Q: What does r2SCAN give for a Zn atom (bonded to 4 O; 2.51 Å from the defect) at interstitial H (charge +1; as a hydroxyl; nearest metals Ga at 2.5 Å, Zn at 2.5 Å, Zn at 2.7 Å, Ga at 2.8 Å and Ga at 3.0 Å) in InGaZnO₄ in the amorphous state (remark: not checked against measurements; a learned potential made the glass; includes a lasting rearrangement of the glass; without the cell's charged background, about 0.2 eV higher per unit of positive charge; with the core hole its sign may differ)?
A: The ΔE_B(Zn 1s, initial state) with respect to the pristine-film Zn average is -0.03 eV and the Zn 1s BE shift (initial state only, same atom, defective minus pristine) is 0.28 eV.

Q: What does HSE06 give for the fluorine–aluminum complex (F_O–Al_Si) in alpha-quartz silica (charge +1, spin 1/2, about C1 symmetry, nucleus: O with 2 Si at 1.60 to 1.62 Å, 5.03 Å from the atom with the most spin) (remark: HSE06, which gave the structure, may spread the hole too far)?
A: The smallest-magnitude principal value of the ¹⁷O hyperfine tensor is -1.07 MHz, the principal component of A(¹⁷O) with the second-largest magnitude is -1.33 MHz, the ¹⁷O A-tensor eigenvalue of largest magnitude is -10.9 MHz and the core contribution to the ¹⁷O Fermi contact term is 2.60 MHz.